DFT results

* potassium lanthanum indium chloride KLaIn2Cl6 [R3, rhombohedral]: r²SCAN lowest optical phonon frequency at Γ (imaginary shown as negative) 35.90 cm⁻¹
* Al8AsPS4 [Amm2, orthorhombic]: MACE-MPA-0 (machine-learned potential) lowest optical phonon frequency at Γ (imaginary shown as negative) -48.44 cm⁻¹
* Mo4Pd4AgAu3 [C2]: PET-OMat-S (machine-learned potential) lowest optical phonon frequency at Γ (imaginary shown as negative) -165.6 cm⁻¹
* Sr2N [R-3m], on the lattice of Ca2N: rev-vdW-DF2 lowest optical phonon frequency at Γ (imaginary shown as negative) 114.5 cm⁻¹
* La3ScPt4 intermetallic [P4/mmm, tetragonal]: r²SCAN lowest optical phonon frequency at Γ (imaginary shown as negative) 23.06 cm⁻¹
* C5FeS5 [C2/c, monoclinic], at 4 GPa: r²SCAN+rVV10 lowest optical phonon frequency at Γ (imaginary shown as negative) 30.51 cm⁻¹
* marcasite iron disulfide: MACE-MPA-0 (machine-learned potential) lowest optical phonon frequency at Γ (imaginary shown as negative) 171.2 cm⁻¹
* Mg4Au3Ga intermetallic [R-3m, rhombohedral]: GGA-PBEsol lowest optical phonon frequency at Γ (imaginary shown as negative) 44.77 cm⁻¹
* magnesium cadmium zinc oxide MgCdZn2O4 [Pm, monoclinic], +2% biaxial strain in the (010) plane, other dimensions held: GGA-PBEsol lowest optical phonon frequency at Γ (imaginary shown as negative) 70.71 cm⁻¹
* carbon dioxide-III, +1.5% biaxial strain in the (010) plane: rVV10 lowest optical phonon frequency at Γ (imaginary shown as negative) 49.46 cm⁻¹
* AlBa2PSi [P21/m, monoclinic]: PET-OMat-S (machine-learned potential) lowest optical phonon frequency at Γ (imaginary shown as negative) 51.11 cm⁻¹
* scandium bismuth sulfide Sc2BiS [R-3m, rhombohedral]: LDA lowest optical phonon frequency at Γ (imaginary shown as negative) 135.2 cm⁻¹
* LiZrRhPb [F-43m]: rVV10 lowest optical phonon frequency at Γ (imaginary shown as negative) 139.3 cm⁻¹
* BrHILu [P-3m1, trigonal]: optB88-vdW lowest optical phonon frequency at Γ (imaginary shown as negative) 20.40 cm⁻¹
* lithium mercury indium selenide Li3Hg2In3Se8 [P-4, tetragonal]: GGA-PBEsol lowest optical phonon frequency at Γ (imaginary shown as negative) 21.11 cm⁻¹
* cobalt antimonate [P-31m, trigonal]: N12 lowest optical phonon frequency at Γ (imaginary shown as negative) 116.1 cm⁻¹